Simulation summary

According to DFT-r2SCAN, NiPtGe (F-43m, #216) (on the lattice of PdPtGe) has a net magnetization of 0.13 μB/atom.

At the DFT-PBEsol level, NaAgHgGeSSe3 (P1, #1) (remark: doubtful: the cell and its end members may not have kept one structure) shows a formation energy referenced to the Cm phases of Ag2HgGeSSe3 and Na2HgGeSSe3 of 12.63 meV atom⁻¹.

According to DFT-r2SCAN, MgPb3S4 (P3m1, #156) has a heat of formation of -0.76 eV per atom.

At the HSE12s level, Ti10PbSi (C2/m) shows an atomic volume of 17.1 A^3/atom.